| crystal | space group | system | method | remark | highest optical phonon frequency at Γ [cm⁻¹] |
|---|---|---|---|---|---|
| Mg2AgZn2Hg | C2/m | +0.75% biaxial strain in the (001) plane | HSE | without LO-TO splitting | 240 |
| ZrPtIn5 | P4/mmm | - | GGA-PBEsol | without LO-TO splitting | 179 |
| tetragonal RuSn$_{2}$ intermetallic | I4/mcm | (110) biaxial strain, ε = +2% | HSE | without LO-TO splitting | 222 |
| cubic IrCu$_{3}$ intermetallic | Pm-3m | - | GGA-PBEsol | without LO-TO splitting | 249 |